* C1 Mo2 (P-31m), (11-21)-oriented surface, terminated by half a layer of C over 3 Mo: DFT (r2SCAN) E_vac − E_F 4.67 eV [experiment: C1 Mo2 (phase not stated): work function 4.74 eV]
* Pb2 Pt3 Se2 (Cmcm), (110)-oriented surface, terminated by Se over Pb: DFT (r2SCAN) E_vac − E_F 4.29 eV
* Ag1 Ca1 Mg2 (Cmcm), (010)-oriented surface, terminated by Ca over 2 Mg: DFT (r2SCAN) E_vac − E_F 2.81 eV
* C1 Lu3 Sn1 (Pm-3m), (100)-oriented surface, terminated by LuSn over Lu2C: DFT (r2SCAN) E_vac − E_F 3.15 eV